Calculated properties

| Crystal | Space group | observed | Method | Formation energy from the elements [eV per atom] |
|---|---|---|---|---|
| gamma-copper(I) iodide | F4̄3m | formation enthalpy = -67.8 kJ/mol (298.15 K) | r²SCAN | -0.18 |